{"compound": "fluorine-passivated Si(100)-2×1 surface with a single F on every dimer atom", "system": "O atom (in C2H5O; bonded to C, and to Si of the surface) of reacted Si(OEt)4 (split into C6H15FO3Si (with F from the slab, with no bond to the surface) and C2H5O (on Si)), 0.85 nm⁻² coverage", "method": "PBEsol ΔSCF on r2SCAN+rVV10 geometries", "remark": "its lab check passed, but had no case like this; other products may be lower", "O 1s binding energy (referenced to the vacuum level of the adsorbate-free surface, calibrated to one measured line) [eV]": 537.36}
{"compound": "theta-Al2O3", "space_group": "C2/m", "system": "oxygen-site fluorine neighboring a vacancy on the oxygen sublattice, charge 0, spin 1/2, on the O site with 3 Al at a mean 1.83 Å and the O site with 3 Al at a mean 1.79 Å, about C1 symmetry, nucleus: O with 4 Al at 1.84 to 2.00 Å, 3.21 Å from the atom with the most spin", "method": "HSE06", "isotropic hyperfine interaction with the oxygen-17 nucleus [MHz]": -33.2, "¹⁷O anisotropic HFCC A_aniso (A∥ = A_iso + 2A_aniso) [MHz]": -3.33, "quadrupolar coupling constant χ of oxygen-17 [MHz]": -0.72, "ηQ": 0.36, "spin density integrated over the atom's Voronoi cell [electrons]": 0.026, "atomic s spin population ρs (PAW sphere) [electrons]": 0.004}
{"compound": "amorphous phase of TiSi2O6", "system": "one CO2 molecule, static geometry at the minimum-energy site of one simulation cell, centre 2.92 Å from the closest atom of the guest-free glass, closest contact O···O = 2.80 Å", "method": "r2SCAN+rVV10", "remark": "a learned potential made the glass; for the intact gas, which may also react with the glass", "overall charge on the molecule by Bader partitioning [e]": -0.02, "largest bond distance within the molecule [Å]": 1.172, "maximum host-atom displacement [Å]": 0.10, "strain energy stored in the glass [eV]": 0.02}
{"compound": "tetragonal rutile SnO2", "system": "tin-site scandium, charge 0, spin 1/2, about Cs symmetry, nucleus: Sn with 6 O at 2.00 to 2.16 Å, 2.16 Å from the atom with the most spin", "method": "HSE06", "remark": "the isotropic part lacks core polarization", "a_iso(¹¹⁹Sn) [MHz]": 118, "A_dip(¹¹⁹Sn) (A∥ = A_iso + 2A_dip) [MHz]": 4.79}
{"compound": "the reaction Ir(CH2CHCH2)(CO)3* + O* → Ir(CH2CHCH2)(CO)2* + CO2* on Ir(100)", "method": "RPBE//rev-vdW-DF2", "remark": "this method puts whole depositions too far uphill", "ΔE of reaction with adsorbates at infinite separation [eV]": 0.55}
{"compound": "a-In-Zn-O (cation ratio In:Zn = 2:1)", "system": "O atom (bonded to 2 In and 2 Zn; to 3 In and 1 Zn without the defect; 1.64 Å from the defect) at an O vacancy (charge +2; the missing O was bonded to 1 In and 3 Zn; nearest metals Zn at 1.9 Å, Zn at 2.3 Å, Zn at 2.4 Å, In at 2.5 Å and In at 3.3 Å)", "method": "r²SCAN", "remark": "not checked against measurements; a learned potential made the glass; without the cell's charged background, about 0.2 eV higher per unit of positive charge; with the core hole its sign may differ", "initial-state O 1s binding energy relative to the average for oxygen in the defect-free film [eV]": 0.78, "O 1s binding energy shift in the initial-state approximation, relative to the same atom without the defect [eV]": 0.55}
{"compound": "fluorinated m-ZrO2(001) (7.5 bridging F nm⁻²) after exchange of 2.8 O nm⁻² for 2 F apiece", "system": "surface unit cell of 1.07 nm²", "method": "RPBE//r2SCAN+rVV10", "remark": "a rebuilt layer, which a real surface needn't reach", "ΔE_vac vs. the unmodified surface (referenced to the potential deep in the slab) [eV]": 0.92}
{"compound": "surface reaction MoBr4(ads) + SiCl3(ads) → MoBr3(ads) + SiBrCl3(ads) on Si-terminated Mo5Si3(110)", "method": "optB88-vdW//rev-vdW-DF2", "remark": "the same calculation in rev-vdW-DF2 missed its lab check; the path's real top is probably higher; only an estimate, as no saddle converged", "activation barrier with respect to the separately adsorbed reactants [eV]": 0.84}
{"compound": "B1 N1", "space_group": "F-43m", "system": "boron-site manganese, charge -1, spin 5/2, about Td symmetry, nucleus: B with 4 N at 1.56 to 1.57 Å, 4.42 Å from the atom with the most spin, mean of 12 alike", "method": "HSE06", "remark": "in a test radical the isotropic part was over 25% off the all-electron value", "isotropic hyperfine parameter a for ¹¹B [MHz]": 0.02, "A_dip(¹¹B) (A∥ = A_iso + 2A_dip) [MHz]": 0.27}
{"compound": "the bcc W(110) / 7 atomic planes of N-terminated rock-salt TaN(111) / bcc W(110) junction", "system": "listed from the bottom up, matched at 6:5:6 surface cells, strained by up to 1.3%, each crystal's close-packed rows turned from the last one's by 19° then 19°", "method": "RPBE", "remark": "the same calculation in r2SCAN missed its lab check; an idealized interface", "work of adhesion of the interface between the lower W and the TaN layer [J/m2]": 1.95}
{"compound": "β-Ga2O3", "system": "gallium-site tin neighboring an oxygen interstitial, charge 0, spin 1/2, on the Ga site with 6 O at a mean 2.00 Å, about C1 symmetry, nucleus: Ga with 5 O at 1.83 to 2.22 Å, 2.22 Å from the atom with the most spin", "method": "DD-PBE0 on HSE06 geometries", "remark": "this charge is never the stable one; the isotropic part lacks core polarization", "⁶⁹Ga isotropic hyperfine coupling [MHz]": -67.6, "Ga-69 dipolar hyperfine constant A_dip (A∥ = A_iso + 2A_dip) [MHz]": -1.73}
{"compound": "Mo/o-Hf0.5Zr0.5O2/Mo stack in short circuit ((001)-oriented Pca2_1 film, (110)-oriented metal)", "system": "8 cation planes thick, ordered alloy, bcc Mo strained to fit the film, abrupt single-domain model, polarization counted from cubic fluorite, with Zr in place of all the outermost cations at its top interface, polarized toward the top interface", "method": "LDA on r2SCAN+rVV10 geometries", "remark": "the same calculation in HSE06 missed its lab check", "electron Schottky barrier height with polarization pointing away from the interface [eV]": 1.35, "electron barrier height for polarization directed toward the interface [eV]": 1.85, "hole Schottky barrier height with polarization pointing away from the interface [eV]": 2.65, "depth of the valence-band maximum below the electrode Fermi level (P toward the interface) [eV]": 2.15}
{"compound": "amorphous oxide with a metal composition of In:Ga:Zn = 2:1:2", "system": "H atom (of a hydroxyl; nearest O at 0.970 and 2.46 Å; its O has Zn at 2.07 Å (which has 4 O), In at 2.27 Å (6 O), In at 2.37 Å (6 O)) at interstitial H (charge +1; as a hydroxyl; nearest metals Zn at 2.4 Å, In at 2.7 Å, In at 2.7 Å, In at 2.8 Å and Zn at 2.9 Å)", "method": "LAK on r2SCAN geometries", "remark": "such values missed their lab check, which had only other elements; a learned potential made the glass", "C_Q (e²qQ/h) of ²H [MHz]": 0.294, "asymmetry parameter η of the electric field gradient tensor": 0.02}
{"compound": "beta-Si3N4", "system": "silicon antisite on the nitrogen site neighboring a silicon antisite on the nitrogen site, q = -2, 3-fold coordinated N site, host N–Si bond lengths 1.73–1.74 Å", "method": "r²SCAN", "q_Bader(Si) for one atom 1.3 Å from the defect center [e]": 0.70, "Si Bader charge (mean of 2 atoms, 1.5 Å from defect centre) [e]": 0.91, "Si Bader charge (mean of 2 atoms, 2.5 Å from defect centre) [e]": 1.74, "q_Bader(N) for one atom 2.6 Å from the defect center [e]": -2.33, "Si Bader charge (mean of 2 atoms, 3.2 Å from defect centre) [e]": 1.72, "Si Bader charge (mean of 2 atoms, 3.4 Å from defect centre) [e]": 3.06}
{"compound": "2H-WS2 (space group P63/mmc) with Se replacing 1% of the S atoms (3.7×10²⁰ cm⁻³)", "system": "layered bulk crystal, periodic neutral dopants, pristine r2SCAN+rVV10 cell, no SOC", "method": "r2SCAN on r2SCAN+rVV10 geometries", "remark": "not checked against measurements", "CB velocity ratio (doped/undoped, corrected for zone folding, at the EF expected for 1 e⁻ per dopant)": 1.01, "Bloch character of the unfolded conduction band at the filling level for one electron per dopant atom [%]": 100, "site-projected CB weight on Se (at the filling level for 1 electron/dopant) [%]": 0.4, "projected weight of the undoped conduction band on the atom to be replaced, at the level one electron per dopant would reach [%]": 0.3}
{"compound": "a-In-Ga-O (cation ratio In:Ga = 1:5)", "system": "O atom (neighbours Ga at 1.88 Å (which has 3 O), Ga at 1.91 Å (5 O), In at 2.03 Å (6 O); 3.67 Å from the defect) at an O vacancy holding one H (charge -1; as H on metal; the missing O was bonded to 3 Ga; nearest metals Ga at 1.4 Å, Ga at 1.9 Å, Ga at 2.0 Å, Ga at 3.2 Å and Ga at 3.5 Å)", "method": "r²SCAN", "remark": "not checked against measurements; a learned potential made the glass; metals trap two of the electrons, and in HSE06 such forms are almost never as stable as charge +1; without the cell's charged background, about 0.2 eV higher per unit of positive charge; with the core hole its sign may differ", "initial-state O 1s binding energy relative to the average for oxygen in the defect-free film [eV]": -0.35, "O 1s binding energy shift in the initial-state approximation, relative to the same atom without the defect [eV]": -0.42}
{"compound": "aqueous-phase oxidation of Ga(OH)2(H2O)-PH2 (a model cluster for GaP) with Cl2 at the Ga-P bond", "system": "stepwise oxidative pathway, 1 M etchant, 3 added explicit waters", "method": "B3LYP-D4/C-PCM", "remark": "this method missed its lab check; rough, as its top isn't a saddle; the metal has fewer neighbors than in many solids, so may react far more easily than its film; the metal may hold too few waters; ωB97M-V's barriers on metals are below measured ones", "ΔG at 25 °C from the lower to the upper of the two points defining the ωB97M-V barrier [kJ mol⁻¹]": -2.8}
{"compound": "fluorinated MgO(111), with 13.1 F per nm²", "system": "reaction MgCl* + F* → Mg vacancy + MgFCl(g) at a top Mg atom (originally bonded to 3 O and 3 F), 1.22 nm² cell", "method": "r2SCAN+rVV10", "remark": "not checked against measurements", "desorption energy of the etching product [eV]": 6.22}
{"compound": "AlH3(N(CH3)3) adsorbed on Mo(110) precovered with 14.3 Al per nm²", "system": "1.12 nm² surface supercell", "method": "rev-vdW-DF2", "shortest Al-Al bond length at the adsorbate/surface interface [Å]": 2.48, "d(H_ads–Al_surf), shortest [Å]": 1.72, "d(Al–N) in the adsorbate [Å]": 2.04, "longest intra-adsorbate C-N bond length [Å]": 1.49, "longest intra-adsorbate Al-H bond length [Å]": 1.85}
{"compound": "the gas-phase oxidative addition Ru(CH2CHCH2)2 + HI → RuH(CH2CHCH2)2I", "method": "PBE0-D3(BJ)//ωB97X-D3(BJ)", "remark": "the same calculation in ωB97M-V missed its lab check on transition metals' reaction enthalpies; a species has a lower, rearranged form", "ΔHr(T = 298 K) [kJ mol⁻¹]": -172.2}
{"compound": "amorphous Ta2O5 with a surface OH density of 4.7 nm⁻²", "system": "surface O atom (bonded to 2 Ta, and to Ti of the adsorbate; 1.8 Å below the adsorbate-free surface's top heavy atom) beside the adsorbed product of the step O-H* + Ti(OiPr)4 → O-Ti(OiPr)3* + iPrOH, 0.79 nm⁻² coverage", "method": "HSE06 ΔSCF on r2SCAN+rVV10 geometries", "remark": "its lab check passed, but had no case like this; one small patch, and a learned potential made the glass; the surface is metastable, as it has a lower form; the product may have lower forms", "O 1s binding energy (referenced to the vacuum level of the adsorbate-free surface, calibrated to one measured line) [eV]": 535.02, "ΔEB(O 1s) relative to the substrate line [eV]": -0.30}
{"compound": "gaseous CdMe2", "system": "name: dimethylcadmium", "method": "binary-encounter-Bethe (BEB) theory on G0W0 levels//ωB97X-D3(BJ)", "remark": "not checked against measurements", "σ_ion (total, electron impact, 70 eV) [Å²]": 11.6, "σ_ion (total, electron impact, 100 eV) [Å²]": 11.3, "σ_ion (total, electron impact, 200 eV) [Å²]": 9.16, "σ_ion (total, electron impact, 500 eV) [Å²]": 5.53, "σ_ion (total, electron impact, 1000 eV) [Å²]": 3.40}
{"compound": "INT3 species formed when aqueous HF2⁻ cleaves the Ti-O bond of the TiO2 cluster model Ti(OH)F2-OTi(OH)3", "system": "3 further explicit waters, etchant at 1 mol/L, a path on which the metal first binds the new group; at this point: with the bond whole and a new group other than water on the metal", "method": "ωB97M-V/SMD//B3LYP-D4", "WBI of the Ti–O bond to the leaving group": 0.48, "IAO charge on the central Ti atom [e]": 1.63, "IAO partial charge of the leaving oxygen atom [e]": -0.82}
{"compound": "hexagonal La2O3", "space_group": "P-3m1", "system": "Co on La's site, net spin 3 μB at charge -1 and 2 μB at charge -2, in a metastable form at charge -2", "method": "HSE06", "remark": "it has rearranged away from the named sites; one vibration describes it poorly; from an extrapolated curve; such values missed their lab check", "Huang–Rhys factor S for relaxation in charge state -2 from the geometry of charge state -1": 69}